Relaxed structures from a DFT study of these cases:
- an O vacancy with added N near the interface of amorphous SiO2 on amorphous InGaZnO4 (model 2)
- an O vacancy near the interface of amorphous SiO2 on amorphous InGaZnO4 (model 2)

They can include metastable forms and reference structures, such as a clean host or a free molecule. Learned potentials proposed many of the starting structures, and made any amorphous part.

A periodic cell (Ga20In20NO149Si35Zn20, charge +5), relaxed in r2SCAN:
245
Lattice="11 0 0 0 11 0 0 0 26.7144" pbc="T T T"
O 3.732 9.152 0.111
O 6.454 1.164 0.4
O 7.194 3.64 0.601
Zn 5.314 10.59 0.594
O 6.706 6.728 0.734
O 6.717 9.299 0.845
Ga 2.424 10.635 1.046
Zn 10.484 3.942 1.078
Zn 2.73 7.662 1.239
Zn 8.056 1.021 1.353
O 1.311 1.083 1.516
O 9.799 8.113 1.479
O 9.426 2.414 1.735
O 3.911 6.26 1.679
O 1.429 9.251 1.712
O 4.008 0.111 1.893
Zn 2.265 2.591 1.957
O 9.052 5.341 2.008
O 0.96 4.161 2.275
In 8.21 9.073 2.384
Zn 10.651 0.977 2.483
Zn 10.632 6.681 2.452
In 5.676 6.583 2.587
O 9.014 10.925 2.574
In 7.847 3.488 2.718
O 1.466 6.964 2.901
O 3.479 3.417 3.04
In 2.769 5.352 3.23
O 6.535 2.063 3.466
O 7.376 7.574 3.526
Ga 4.555 10.328 3.512
Ga 1.614 8.668 3.646
O 6.736 5.071 3.687
O 3.515 8.822 3.719
O 6.423 10.253 3.789
Ga 8.478 5.951 3.899
Zn 4.731 2.483 4.092
In 0.148 3.698 4.147
O 0.273 1.665 4.206
O 9.135 4.049 4.407
O 4.415 6.296 4.415
O 10.068 6.689 4.413
O 3.887 0.661 4.615
O 0.847 10.081 4.607
Ga 7.084 0.797 4.681
Zn 1.932 0.859 4.715
O 1.599 4.787 5.21
Zn 6.887 8.663 5.224
Zn 10.033 10.97 5.21
Ga 5.68 5.206 5.398
O 8.655 1.292 5.532
Ga 3.701 7.76 5.472
O 1.772 7.858 5.533
O 4.551 3.692 5.693
O 8.56 9.489 5.844
O 5.05 9.045 5.966
In 0.212 6.428 6.228
O 6.603 6.774 6.158
Ga 2.774 3.729 6.281
O 6.201 1.009 6.356
O 2.323 1.911 6.365
O 7.027 4.262 6.396
In 9.003 3.297 6.461
Ga 1.104 9.501 6.515
In 4.367 0.031 6.646
O 0.033 0.027 6.923
O 9.511 5.359 7.009
O 3.938 6.675 7.016
Zn 6.102 2.821 7.344
Ga 7.738 5.851 7.33
O 2.708 9.899 7.294
Zn 7.927 0.535 7.421
O 10.89 3.1 7.394
O 10.881 8.354 7.449
Ga 0.849 1.543 7.514
Ga 9.051 8.871 7.52
Zn 5.505 7.732 7.567
O 2.758 4.175 8.041
O 8.019 2.369 8.132
O 1.032 6.132 8.237
O 8.221 7.441 8.326
Ga 2.949 6.057 8.436
O 4.402 0.68 8.654
O 8.412 10.182 8.66
Zn 0.173 4.454 8.836
Zn 3.345 2.526 8.939
O 5.402 8.855 9.024
O 1.678 1.471 9.136
O 5.349 3.132 9.057
O 7.19 5.272 9.051
Ga 0.643 7.865 9.282
In 3.492 9.765 9.265
O 2.551 7.778 9.552
O 4.227 5.88 9.808
Ga 8.701 6.199 9.833
Ga 8.597 2.737 9.855
Ga 5.662 4.724 9.961
O 0.486 9.627 10.037
Zn 9.77 10.577 10.04
O 9.971 1.524 10.052
O 9.488 4.413 10.152
O 10.288 7.132 10.265
In 6.888 8.905 10.443
In 5.278 1.39 10.531
Ga 0.669 1.98 10.574
O 1.014 3.828 10.785
O 3.662 2.659 10.895
O 7.344 2.162 11.098
O 3.446 10.613 11.138
Ga 3.711 7.096 11.194
O 7.842 7.109 11.193
O 6.045 10.65 11.343
O 8.656 9.749 11.49
Ga 2.691 3.938 11.693
O 5.902 4.755 11.771
In 1.516 10.125 11.79
O 5.308 7.923 11.89
Zn 10.518 4.623 11.95
O 0.853 1.106 12.142
O 2.981 5.691 12.252
In 9.606 7.997 12.279
O 2.687 8.267 12.29
In 7.551 0.372 12.537
Zn 6.943 3.406 12.692
O 10.808 6.329 12.718
In 6.686 6.402 12.833
In 4.33 9.659 12.879
Zn 1.456 7.065 13.224
O 0.291 9.038 13.324
O 2.527 3.428 13.442
O 6.139 1.88 13.469
O 8.115 4.755 13.487
O 10.349 3.484 13.601
O 9.016 0.762 13.811
O 8.168 7.582 13.833
O 2.421 10.47 13.83
In 0.915 2.087 13.956
O 5.661 10.526 14.175
In 3.441 5.061 14.317
O 5.248 6.221 14.41
Si 1.112 9.845 14.529
Si 9.182 4.13 14.576
Si 5.607 1.042 14.774
O 0.159 0.087 14.993
Si 9.509 0.015 15.131
O 2.129 6.515 15.061
O 4.134 1.545 15.223
O 8.931 9.532 15.276
O 8.32 3.065 15.428
Si 8.14 8.141 15.363
O 3.984 8.255 15.554
O 9.873 5.103 15.683
Si 5.264 7.26 15.701
O 1.646 2.516 15.767
O 6.565 8.177 15.755
O 1.391 8.905 15.794
O 6.602 1.215 16.042
Si 2.498 7.766 16.064
Si 3.177 2.42 16.175
O 3.875 3.994 16.183
O 9.188 0.811 16.48
Si 7.999 1.897 16.503
O 8.839 7.282 16.508
Si 9.45 5.896 17.045
O 5.033 6.268 16.954
Si 4.694 4.763 17.432
O 2.578 7.478 17.627
O 3.188 1.917 17.69
O 6.028 3.956 17.711
O 8.36 5.089 17.916
O 8.025 2.447 18.01
O 10.659 6.266 18.049
O 0.757 0.779 18.398
Si 7.46 3.878 18.471
O 3.764 4.753 18.723
Si 2.031 1.752 18.803
Si 2.631 7.887 19.197
O 9.855 9.775 19.205
O 1.412 3.172 19.256
O 3.016 9.436 19.436
Si 10.854 0.034 19.531
Si 10.887 6.573 19.631
O 1.191 7.503 19.801
O 2.874 1.063 20.008
O 3.733 7.02 19.988
O 7.326 3.909 20.067
Si 3.822 5.431 20.203
O 9.918 1.101 20.354
O 0.054 5.15 20.396
O 9.697 7.409 20.354
Si 9.284 8.954 20.524
Si 2.549 10.561 20.507
Si 1.216 4.051 20.59
O 0.948 10.472 20.607
O 7.694 8.975 20.907
O 2.582 4.803 21.018
O 5.184 5.141 20.967
Si 6.561 4.446 21.373
Si 9.365 0.508 21.758
O 0.865 3.021 21.8
O 9.801 9.905 21.804
O 7.755 0.445 21.931
O 3.174 10.392 21.971
O 7.481 5.541 22.111
Si 7.248 9.9 22.178
O 5.657 9.805 22.279
O 6.218 3.205 22.361
O 10.011 1.413 22.942
Si 4.427 10.581 22.932
Si 0.4 2.209 23.059
O 4.831 1.107 23.279
Si 8.323 5.784 23.446
O 9.603 4.762 23.458
O 9.05 7.248 23.47
Si 5.446 2.564 23.59
O 1.474 1.093 23.656
O 7.815 9.524 23.678
O 4.159 3.464 24.102
O 0.357 3.186 24.386
O 0.895 5.81 24.358
Si 8.886 8.558 24.391
O 3.991 9.912 24.358
Si 10.739 4.689 24.568
O 7.439 5.519 24.763
O 3.126 7.363 24.824
O 6.453 2.51 24.887
O 10.252 9.238 24.942
Si 1.67 1.04 25.228
Si 4.054 8.612 25.296
Si 2.054 6.276 25.386
O 5.596 8.119 25.388
Si 3.544 3.516 25.581
O 9.867 1.015 25.807
O 8.205 8.008 25.808
O 2.548 2.21 25.872
O 2.765 4.887 25.891
N 10.864 1.544 25.987
O 1.678 10.651 25.997
O 10.142 4.765 26.101
Si 6.199 2.662 26.472
Si 6.75 8.045 26.489
In 8.156 5.423 26.641
O 1.342 7.034 26.646
O 4.683 3.213 26.701
In 0.084 8.733 26.706

A periodic cell (Ga20In20NO149Si35Zn20, charge +4, net moment 1 μB), relaxed in r2SCAN:
245
Lattice="11 0 0 0 11 0 0 0 26.7144" pbc="T T T"
O 4.609 3.161 0.045
In 0.14 8.879 0.009
O 3.827 9.118 0.132
O 6.518 1.197 0.357
Zn 5.399 10.6 0.546
O 7.146 3.693 0.588
O 6.694 6.765 0.709
O 6.841 9.354 0.781
Zn 8.291 1.039 1.047
Zn 10.475 4.029 1.018
Zn 2.774 7.677 1.235
Ga 2.487 10.661 1.225
O 9.851 8.269 1.518
O 9.478 2.5 1.729
Zn 2.279 2.695 1.719
O 3.928 6.255 1.685
O 1.511 9.221 1.769
O 4.15 0.085 1.885
O 9.061 5.409 1.972
O 1.527 0.988 2.152
O 0.968 4.165 2.196
Zn 10.627 6.765 2.416
In 8.224 9.17 2.422
O 8.953 0.055 2.61
Zn 10.627 1.036 2.56
In 5.696 6.608 2.573
In 7.838 3.463 2.684
O 1.459 6.937 2.926
O 3.401 3.404 3.047
In 2.785 5.356 3.229
O 6.506 2.11 3.488
O 7.392 7.602 3.506
Ga 4.602 10.301 3.515
O 6.748 5.084 3.659
Ga 1.614 8.656 3.652
O 3.529 8.815 3.727
Ga 8.492 5.961 3.842
O 6.458 10.235 3.797
Zn 4.699 2.493 4.039
In 0.146 3.725 4.062
Zn 1.918 0.908 4.404
O 0.14 1.711 4.363
O 9.133 4.071 4.368
O 4.443 6.304 4.415
O 10.062 6.713 4.406
O 3.885 0.659 4.545
Ga 7.078 0.815 4.641
O 0.842 10.084 4.603
Zn 10.053 0.038 5.212
O 1.582 4.782 5.194
Zn 6.892 8.665 5.23
Ga 5.707 5.203 5.375
O 8.616 1.286 5.549
Ga 3.708 7.771 5.457
O 1.772 7.856 5.534
O 4.56 3.697 5.673
O 8.546 9.5 5.881
O 5.042 9.063 5.966
Ga 2.771 3.697 6.225
In 0.216 6.421 6.2
O 6.628 6.785 6.181
O 6.167 1.003 6.322
O 2.342 1.87 6.278
In 9.02 3.274 6.414
O 7.047 4.271 6.386
Ga 1.094 9.513 6.486
In 4.279 0.105 6.577
O 9.54 5.328 7.013
O 3.929 6.681 7.002
O 10.988 10.995 6.958
Zn 6.099 2.811 7.292
Ga 7.771 5.844 7.329
O 2.692 9.907 7.275
Zn 7.874 0.5 7.384
Ga 0.875 1.517 7.429
O 10.889 3.062 7.385
Zn 5.494 7.738 7.537
O 10.899 8.348 7.466
Ga 9.079 8.88 7.527
O 2.728 4.165 7.986
O 8.025 2.345 8.099
O 1.024 6.133 8.249
Ga 2.94 6.034 8.398
O 8.339 7.411 8.364
O 4.405 0.674 8.608
O 8.355 10.157 8.68
Zn 0.18 4.425 8.772
Zn 3.321 2.535 8.902
O 5.371 3.123 9.018
O 5.396 8.801 9.034
O 1.665 1.432 9.081
O 7.18 5.308 9.051
In 3.517 9.773 9.213
Ga 0.663 7.85 9.274
O 2.562 7.795 9.529
Ga 8.567 2.723 9.816
O 4.199 5.849 9.783
Ga 5.649 4.705 9.919
Ga 8.704 6.18 9.858
Zn 9.753 10.605 10.009
O 9.945 1.531 10.077
O 9.456 4.399 10.148
O 0.418 9.584 10.063
O 10.362 7.071 10.375
In 6.921 8.942 10.383
In 5.248 1.404 10.468
Ga 0.676 1.96 10.513
O 0.994 3.813 10.743
O 3.644 2.674 10.859
O 7.322 2.17 11.085
Ga 3.722 7.105 11.142
O 3.439 10.647 11.08
O 7.875 7.149 11.198
O 6.026 10.662 11.307
O 8.637 9.793 11.488
Ga 2.677 3.948 11.648
O 5.901 4.776 11.734
In 1.528 10.133 11.746
Zn 10.468 4.5 11.91
O 5.323 7.917 11.861
O 0.837 1.103 12.103
O 2.958 5.711 12.213
O 2.708 8.296 12.234
In 9.57 8.079 12.296
In 7.517 0.414 12.507
O 10.825 6.314 12.523
Zn 6.899 3.414 12.665
In 6.679 6.413 12.801
In 4.348 9.682 12.789
Zn 1.499 7.073 13.141
O 0.295 8.976 13.306
O 2.482 3.451 13.4
O 6.115 1.894 13.473
O 8.096 4.739 13.48
O 10.339 3.498 13.612
O 8.977 0.735 13.805
O 2.393 10.47 13.786
In 0.923 2.075 13.919
O 8.213 7.516 13.853
O 5.628 10.526 14.146
In 3.424 5.049 14.279
O 5.237 6.198 14.379
Si 1.101 9.831 14.496
Si 9.145 4.11 14.583
Si 5.574 1.035 14.76
O 0.13 0.056 14.952
O 2.094 6.517 14.996
Si 9.486 10.987 15.116
O 4.104 1.538 15.218
O 8.933 9.492 15.264
O 8.291 3.027 15.414
Si 8.143 8.101 15.375
O 3.974 8.216 15.547
O 1.607 2.468 15.748
O 9.805 5.085 15.709
Si 5.256 7.226 15.677
O 6.556 8.147 15.714
O 1.393 8.907 15.769
O 6.573 1.178 16.03
Si 2.478 7.746 16.027
Si 3.131 2.406 16.165
O 3.828 3.988 16.155
O 9.162 0.775 16.467
Si 7.97 1.858 16.489
O 8.807 7.263 16.558
O 5.052 6.225 16.927
Si 9.377 5.852 17.092
Si 4.652 4.737 17.414
O 2.533 7.435 17.587
O 3.166 1.937 17.689
O 5.948 3.881 17.733
O 8.253 5.049 17.926
O 7.989 2.406 17.995
O 10.577 6.173 18.12
O 0.75 0.781 18.431
Si 7.385 3.81 18.487
O 3.698 4.782 18.686
Si 2.032 1.749 18.823
Si 2.584 7.884 19.151
O 1.422 3.164 19.303
O 9.867 9.769 19.261
O 2.972 9.434 19.362
Si 10.865 0.032 19.58
Si 10.863 6.532 19.685
O 1.153 7.492 19.763
O 2.905 1.041 19.997
O 3.69 7.043 19.956
O 7.258 3.78 20.084
Si 3.812 5.457 20.165
O 9.947 1.098 20.416
O 9.695 7.397 20.409
O 0.094 5.131 20.481
Si 2.57 10.539 20.487
Si 9.31 8.954 20.592
O 0.975 10.463 20.631
Si 1.258 4.021 20.66
O 5.23 5.232 20.837
O 2.631 4.794 21.037
O 7.725 9.005 20.983
Si 6.502 4.421 21.357
Si 9.443 0.512 21.847
O 0.984 2.956 21.856
O 9.857 9.899 21.863
O 3.228 10.322 21.926
O 7.831 0.466 22.035
O 7.498 5.454 22.071
Si 7.3 9.927 22.27
O 5.966 3.281 22.375
O 5.711 9.83 22.364
O 10.129 1.41 23.007
Si 4.42 10.56 22.955
Si 0.505 2.228 23.177
O 4.777 1.098 23.274
O 9.642 4.78 23.426
Si 8.323 5.748 23.407
O 9.002 7.232 23.396
Si 5.281 2.578 23.625
O 7.884 9.529 23.754
O 1.538 1.161 23.922
O 3.927 3.339 24.204
O 0.462 3.308 24.401
O 0.916 5.906 24.356
Si 8.957 8.502 24.384
O 3.965 9.888 24.364
Si 10.774 4.762 24.546
O 7.431 5.476 24.712
O 6.332 2.595 24.88
O 3.208 7.338 24.854
O 10.367 9.093 24.878
O 5.685 8.177 25.34
Si 4.116 8.606 25.314
Si 2.059 6.336 25.414
Si 1.41 1.136 25.517
Si 3.409 3.512 25.708
O 8.283 7.921 25.803
N 10.684 1.379 26.034
O 2.724 4.938 25.973
O 10.138 4.867 26.064
O 2.297 2.341 26.24
O 1.681 10.734 26.247
O 9.86 0.532 26.39
Si 6.155 2.686 26.481
Si 6.819 8.076 26.464
In 8.142 5.462 26.598
O 1.357 7.126 26.652

A periodic cell (Ga20In20NO149Si35Zn20, charge +4, net moment 1 μB), relaxed in r2SCAN:
245
Lattice="11 0 0 0 11 0 0 0 26.7144" pbc="T T T"
O 3.752 9.145 0.113
O 6.454 1.161 0.399
O 7.185 3.642 0.599
Zn 5.319 10.581 0.603
O 6.705 6.726 0.727
O 6.737 9.301 0.834
Zn 10.482 3.965 1.098
Ga 2.425 10.645 1.053
Zn 2.737 7.667 1.247
Zn 8.054 1.027 1.357
O 1.313 1.09 1.515
O 9.806 8.126 1.469
O 9.423 2.423 1.732
O 3.916 6.259 1.673
O 1.439 9.254 1.712
O 4.013 0.111 1.894
Zn 2.263 2.592 1.974
O 9.053 5.348 1.996
O 0.962 4.165 2.287
Zn 10.635 6.697 2.448
In 8.22 9.08 2.39
Zn 10.653 0.992 2.483
In 5.677 6.586 2.586
O 9.024 10.931 2.564
In 7.846 3.492 2.721
O 1.473 6.968 2.894
O 3.5 3.428 3.018
In 2.774 5.354 3.234
O 6.535 2.064 3.46
O 7.38 7.576 3.516
Ga 4.561 10.333 3.521
O 6.74 5.075 3.682
Ga 1.623 8.668 3.651
O 3.524 8.825 3.711
O 6.431 10.262 3.78
Ga 8.482 5.954 3.904
Zn 4.729 2.487 4.097
O 0.284 1.675 4.197
In 0.155 3.706 4.166
O 9.138 4.058 4.398
O 4.418 6.305 4.407
O 10.075 6.696 4.399
O 3.892 0.666 4.62
O 0.851 10.085 4.598
Ga 7.088 0.806 4.684
Zn 1.931 0.859 4.731
O 1.611 4.799 5.206
Zn 6.892 8.665 5.222
Zn 10.027 10.962 5.21
Ga 5.676 5.209 5.398
O 8.665 1.304 5.521
Ga 3.71 7.769 5.477
O 1.782 7.862 5.523
O 4.54 3.705 5.676
O 8.577 9.482 5.811
O 5.061 9.055 5.957
O 6.599 6.776 6.138
In 0.215 6.438 6.23
Ga 2.776 3.739 6.293
O 6.212 1.019 6.357
O 2.319 1.924 6.363
O 7.023 4.262 6.388
In 9.009 3.313 6.464
Ga 1.109 9.51 6.514
In 4.379 0.038 6.658
O 0.045 0.042 6.905
O 9.5 5.38 6.972
O 3.95 6.681 7.011
Ga 7.731 5.861 7.321
O 2.72 9.889 7.282
Zn 7.939 0.56 7.428
Zn 6.121 2.83 7.372
O 10.906 3.129 7.377
O 10.881 8.361 7.426
Ga 0.846 1.558 7.52
Ga 9.05 8.875 7.504
Zn 5.518 7.736 7.576
O 2.771 4.192 8.046
O 8.047 2.386 8.131
O 1.036 6.137 8.224
O 8.192 7.459 8.296
Ga 2.958 6.072 8.44
O 8.44 10.199 8.631
O 4.399 0.68 8.65
Zn 0.198 4.458 8.864
Zn 3.335 2.537 8.953
O 7.194 5.281 9.039
O 5.404 8.869 9.021
O 1.663 1.469 9.137
O 5.375 3.126 9.075
Ga 0.64 7.872 9.277
In 3.488 9.774 9.271
O 2.551 7.779 9.54
O 4.253 5.905 9.797
Ga 8.704 6.211 9.819
Ga 8.608 2.746 9.866
Ga 5.669 4.721 9.96
O 0.506 9.639 10.015
Zn 9.778 10.569 10.038
O 9.97 1.521 10.055
O 9.494 4.422 10.143
O 10.273 7.149 10.226
In 5.26 1.4 10.541
In 6.87 8.894 10.466
Ga 0.668 1.978 10.583
O 1.01 3.831 10.782
O 3.646 2.65 10.907
O 7.36 2.166 11.108
O 3.445 10.629 11.137
Ga 3.707 7.099 11.199
O 7.834 7.097 11.187
O 6.047 10.66 11.337
O 8.658 9.735 11.475
Ga 2.689 3.926 11.703
O 5.909 4.754 11.77
In 1.514 10.128 11.788
O 5.307 7.926 11.892
Zn 10.535 4.667 11.959
O 0.847 1.109 12.153
O 2.993 5.684 12.239
In 9.617 7.966 12.272
O 2.68 8.268 12.287
In 7.569 0.376 12.511
Zn 6.941 3.404 12.7
O 10.761 6.324 12.811
In 6.682 6.4 12.835
In 4.311 9.661 12.877
Zn 1.437 7.048 13.206
O 0.271 9.076 13.306
O 6.146 1.866 13.466
O 2.49 3.448 13.454
O 8.087 4.759 13.528
O 10.318 3.463 13.591
O 8.992 0.719 13.838
O 8.13 7.619 13.823
O 2.415 10.474 13.838
In 0.902 2.098 13.971
O 5.633 10.514 14.183
In 3.427 5.066 14.31
O 5.237 6.228 14.415
Si 1.099 9.848 14.52
Si 9.176 4.117 14.582
Si 5.6 1.032 14.766
O 0.151 0.082 15.014
O 2.125 6.505 15.071
O 4.134 1.559 15.215
Si 9.505 10.987 15.156
O 8.953 9.498 15.339
O 8.314 3.047 15.436
Si 8.123 8.128 15.366
O 3.969 8.262 15.561
O 9.886 5.054 15.71
Si 5.249 7.268 15.703
O 1.631 2.475 15.794
O 6.55 8.183 15.775
O 1.372 8.895 15.781
O 6.591 1.194 16.042
Si 2.483 7.763 16.054
Si 3.164 2.413 16.173
O 3.853 3.996 16.186
O 9.177 0.793 16.499
Si 7.986 1.877 16.501
O 8.793 7.221 16.494
Si 9.45 5.867 17.048
O 5.009 6.276 16.958
Si 4.69 4.762 17.418
O 2.555 7.483 17.624
O 3.215 1.917 17.696
O 6.042 3.971 17.664
O 7.998 2.421 18.015
O 8.392 5.057 17.96
O 10.656 6.281 18.045
O 0.771 0.775 18.4
Si 7.448 3.859 18.463
O 3.798 4.735 18.738
Si 2.048 1.75 18.794
Si 2.624 7.888 19.189
O 9.865 9.77 19.207
O 1.423 3.169 19.25
O 3.01 9.435 19.433
Si 10.863 0.034 19.528
Si 10.886 6.571 19.627
O 1.191 7.497 19.811
O 2.881 1.062 20.011
O 3.733 7.022 19.973
O 7.268 3.885 20.056
Si 3.826 5.435 20.204
O 9.92 1.098 20.348
O 0.053 5.141 20.386
O 9.7 7.406 20.36
Si 9.291 8.953 20.525
Si 2.55 10.561 20.505
Si 1.22 4.047 20.582
O 0.95 10.474 20.613
O 7.7 8.977 20.907
O 2.578 4.811 21.012
O 5.172 5.167 21.006
Si 6.543 4.438 21.375
Si 9.372 0.508 21.755
O 0.88 3.014 21.794
O 9.805 9.905 21.806
O 7.762 0.445 21.935
O 3.18 10.382 21.966
O 7.496 5.513 22.101
Si 7.257 9.899 22.181
O 5.666 9.805 22.282
O 6.196 3.2 22.364
O 10.018 1.42 22.933
Si 4.428 10.571 22.933
Si 0.413 2.205 23.056
O 4.825 1.097 23.286
Si 8.329 5.769 23.438
O 9.617 4.758 23.453
O 9.043 7.238 23.454
Si 5.431 2.558 23.597
O 1.471 1.085 23.668
O 7.824 9.517 23.679
O 4.141 3.451 24.108
O 0.373 3.19 24.377
O 0.902 5.813 24.362
Si 8.895 8.544 24.386
O 3.99 9.894 24.352
Si 10.748 4.689 24.57
O 7.446 5.501 24.754
O 3.143 7.347 24.834
O 6.444 2.508 24.889
O 10.263 9.214 24.93
Si 1.638 1.033 25.246
Si 4.066 8.602 25.301
Si 2.059 6.272 25.396
O 5.612 8.118 25.379
Si 3.528 3.5 25.59
O 9.847 1.043 25.799
O 8.214 7.987 25.801
O 2.532 2.199 25.88
O 2.756 4.876 25.9
N 10.859 1.558 25.966
O 1.673 10.638 26.005
O 10.146 4.758 26.098
Si 6.193 2.657 26.476
Si 6.762 8.043 26.486
In 8.157 5.42 26.638
O 1.347 7.039 26.648
O 4.674 3.199 26.703
In 0.1 8.751 26.703

A periodic cell (Ga20In20NO149Si35Zn20, charge +3, net moment 2 μB), relaxed in r2SCAN:
245
Lattice="11 0 0 0 11 0 0 0 26.7144" pbc="T T T"
O 4.609 3.157 0.036
In 0.142 8.886 0.011
O 3.835 9.123 0.132
O 6.518 1.196 0.35
O 7.142 3.694 0.589
Zn 5.4 10.599 0.567
O 6.696 6.766 0.701
O 6.847 9.357 0.779
Zn 8.295 1.039 1.035
Zn 10.476 4.037 1.035
Zn 2.77 7.686 1.243
Ga 2.484 10.671 1.224
O 9.845 8.268 1.506
O 9.471 2.502 1.719
Zn 2.282 2.696 1.74
O 3.926 6.261 1.668
O 1.508 9.231 1.765
O 4.145 0.092 1.893
O 9.065 5.409 1.958
O 1.515 0.999 2.12
O 0.969 4.165 2.212
Zn 10.628 6.772 2.416
In 8.228 9.174 2.431
O 8.964 0.052 2.582
Zn 10.629 1.041 2.559
In 5.689 6.608 2.566
In 7.829 3.45 2.69
O 1.464 6.947 2.91
O 3.458 3.431 2.991
In 2.785 5.359 3.226
O 6.499 2.101 3.496
O 7.39 7.598 3.487
Ga 4.6 10.309 3.531
O 6.742 5.08 3.639
Ga 1.623 8.659 3.659
O 3.536 8.817 3.715
Ga 8.487 5.956 3.837
O 6.459 10.248 3.795
Zn 4.686 2.49 4.048
In 0.143 3.729 4.083
O 0.136 1.712 4.352
O 9.124 4.07 4.36
O 4.428 6.309 4.399
O 10.066 6.701 4.384
Zn 1.905 0.904 4.465
O 3.879 0.661 4.566
O 0.846 10.089 4.598
Ga 7.071 0.821 4.668
Zn 10.032 0.021 5.223
O 1.591 4.788 5.182
Zn 6.893 8.662 5.218
Ga 5.689 5.198 5.357
Ga 3.714 7.774 5.465
O 1.781 7.86 5.52
O 8.617 1.302 5.557
O 4.538 3.705 5.653
O 8.572 9.488 5.812
O 5.05 9.072 5.953
O 6.601 6.775 6.123
Ga 2.764 3.711 6.245
In 0.212 6.431 6.199
O 6.17 1.014 6.345
O 2.324 1.888 6.281
In 9.019 3.299 6.427
O 7.028 4.261 6.364
Ga 1.092 9.523 6.489
In 4.295 0.094 6.607
O 0.005 0.02 6.944
O 9.509 5.364 6.98
O 3.947 6.692 7.003
Zn 6.11 2.825 7.328
Ga 7.735 5.853 7.298
O 2.699 9.89 7.272
Zn 7.896 0.547 7.416
Ga 0.861 1.547 7.448
O 10.899 3.109 7.376
O 10.878 8.351 7.415
Zn 5.521 7.745 7.544
Ga 9.052 8.878 7.491
O 2.767 4.175 7.999
O 8.039 2.383 8.114
O 1.036 6.128 8.205
O 8.201 7.453 8.285
Ga 2.953 6.051 8.407
O 4.386 0.673 8.627
O 8.4 10.182 8.636
Zn 0.174 4.454 8.821
Zn 3.328 2.538 8.927
O 5.377 3.116 9.046
O 7.188 5.284 9.022
O 5.399 8.834 9.023
O 1.653 1.474 9.091
Ga 0.639 7.86 9.248
In 3.496 9.759 9.233
O 2.551 7.77 9.528
Ga 8.596 2.742 9.84
O 4.229 5.869 9.782
Ga 8.705 6.205 9.796
Ga 5.665 4.709 9.934
O 0.494 9.625 9.999
Zn 9.777 10.565 10.004
O 9.95 1.513 10.069
O 9.483 4.415 10.135
O 10.283 7.131 10.216
In 6.898 8.898 10.421
In 5.254 1.388 10.498
Ga 0.662 1.973 10.539
O 1.002 3.825 10.765
O 3.647 2.648 10.881
O 7.348 2.162 11.093
O 3.446 10.62 11.102
Ga 3.703 7.093 11.164
O 7.843 7.096 11.171
O 6.047 10.652 11.314
O 8.664 9.73 11.459
Ga 2.682 3.921 11.673
O 5.911 4.75 11.748
In 1.516 10.123 11.756
Zn 10.527 4.657 11.942
O 5.307 7.911 11.866
O 0.855 1.108 12.116
O 2.986 5.68 12.218
In 9.624 7.957 12.25
O 2.682 8.263 12.267
In 7.575 0.38 12.474
Zn 6.923 3.396 12.687
O 10.759 6.309 12.808
In 6.685 6.399 12.809
In 4.321 9.653 12.826
Zn 1.442 7.033 13.171
O 0.272 9.071 13.279
O 2.495 3.438 13.428
O 6.146 1.849 13.46
O 8.072 4.743 13.531
O 10.31 3.454 13.59
O 8.98 0.678 13.83
O 8.146 7.594 13.818
O 2.415 10.475 13.806
In 0.903 2.088 13.935
O 5.612 10.492 14.167
In 3.435 5.057 14.278
O 5.244 6.217 14.393
Si 1.105 9.842 14.489
Si 9.159 4.093 14.582
Si 5.59 1.007 14.751
O 0.153 0.069 14.996
O 2.132 6.493 15.044
Si 9.509 10.957 15.146
O 4.13 1.543 15.212
O 8.982 9.459 15.348
O 8.289 3.009 15.414
Si 8.139 8.095 15.363
O 3.982 8.24 15.561
O 9.851 5.005 15.745
Si 5.262 7.247 15.688
O 1.385 8.887 15.748
O 1.623 2.46 15.763
O 6.562 8.165 15.76
O 6.581 1.151 16.03
Si 2.487 7.749 16.028
Si 3.152 2.405 16.155
O 3.848 3.986 16.158
O 9.172 0.767 16.485
Si 7.973 1.841 16.484
O 8.785 7.184 16.505
O 5.046 6.242 16.938
Si 9.401 5.817 17.082
Si 4.663 4.746 17.408
O 2.538 7.467 17.599
O 3.192 1.934 17.686
O 5.97 3.907 17.731
O 7.975 2.384 17.997
O 8.307 5.023 17.97
O 10.592 6.203 18.108
O 0.766 0.785 18.427
Si 7.4 3.798 18.488
O 3.715 4.781 18.688
Si 2.05 1.756 18.809
Si 2.593 7.895 19.158
O 1.433 3.169 19.29
O 9.881 9.774 19.258
O 2.985 9.444 19.382
Si 10.875 0.042 19.571
Si 10.873 6.543 19.672
O 1.163 7.503 19.778
O 2.912 1.056 19.997
O 3.697 7.048 19.962
O 7.253 3.764 20.087
Si 3.821 5.461 20.162
O 9.949 1.105 20.404
O 9.704 7.404 20.408
O 0.101 5.137 20.465
Si 2.576 10.556 20.493
Si 1.265 4.026 20.645
Si 9.319 8.96 20.586
O 0.979 10.482 20.635
O 5.234 5.238 20.848
O 2.637 4.797 21.032
O 7.733 9.013 20.976
Si 6.505 4.418 21.355
Si 9.447 0.521 21.836
O 0.986 2.961 21.841
O 9.861 9.908 21.857
O 3.229 10.343 21.935
O 7.835 0.474 22.026
O 7.504 5.446 22.073
Si 7.307 9.934 22.262
O 5.969 3.278 22.374
O 5.716 9.838 22.356
O 10.13 1.421 22.995
Si 4.428 10.564 22.959
Si 0.51 2.233 23.165
O 4.789 1.099 23.29
O 9.652 4.788 23.425
Si 8.329 5.75 23.408
O 8.999 7.237 23.389
Si 5.287 2.583 23.629
O 7.89 9.537 23.746
O 1.538 1.161 23.908
O 3.932 3.346 24.199
O 0.472 3.313 24.388
O 0.922 5.911 24.355
Si 8.961 8.506 24.38
O 3.971 9.883 24.36
Si 10.782 4.765 24.547
O 7.443 5.478 24.717
O 6.341 2.604 24.88
O 3.217 7.337 24.857
O 10.373 9.092 24.873
O 5.693 8.18 25.336
Si 4.123 8.606 25.318
Si 2.064 6.339 25.417
Si 1.412 1.134 25.506
Si 3.407 3.51 25.705
O 8.287 7.93 25.797
N 10.686 1.381 26.014
O 2.724 4.936 25.97
O 10.148 4.861 26.064
O 2.298 2.338 26.221
O 1.685 10.732 26.234
O 9.852 0.54 26.357
Si 6.156 2.687 26.481
Si 6.825 8.08 26.463
In 8.148 5.459 26.608
O 1.36 7.133 26.648
